Simulation summary

Calculations on an ordered alloy with Mn substituting for 1 of 16 Ru atoms in Ru [P6$_3$/mmc, No. 194] (neutral Ru15Mn cell of symmetry P-6m2, in tension along [0001], other stresses relaxed) with r2SCAN yield a lateral strain ε$_{lat}$ normal to the plane containing the load axis and [2$\bar{1}$$\bar{1}$0] at 11.2% longitudinal tensile strain of -1.8 %, a lateral strain ε$_{lat}$ normal to the plane containing the load axis and [2$\bar{1}$$\bar{1}$0] at 12.5% longitudinal tensile strain of -2.1 %, a lateral strain ε$_{lat}$ normal to the plane containing the load axis and [2$\bar{1}$$\bar{1}$0] at 15% longitudinal tensile strain of -2.5 % and a lateral strain ε$_{lat}$ normal to the plane containing the load axis and [2$\bar{1}$$\bar{1}$0] at 17.5% longitudinal tensile strain of -2.8 %. With HSE06 ΔSCF on r2SCAN+rVV10 geometries, we obtain for an F atom (bonded to Cl, and to Hf of the surface; F-Cl 1.93 Å, F-surface Hf 2.20 Å) of intact adsorbed ClF3 on pristine monoclinic HfO$_2$($\bar{1}$11) (coverage 0.76 per nm²) (remark: not checked against measurements; at best metastable, as a reacted form is lower; less sure, as electrons probably drifted into a level that the hole pulls down) a F 1s XPS peak shift on the binding-energy scale (zero at F bonded to Cl in gas-phase ClF$_3$, with its heavy neighbor 1.71 Å away) of -2.29 eV.